First-principles data

## CuAu-I Ga0.5Al0.5As, Si atom occupying an As lattice site, ordered alloy
DD-RSH-CAM results
r_min(Si–Al), charge state q = 0: 2.40 Å
off-centre displacement of the Si atom at charge 0: 0.04 Å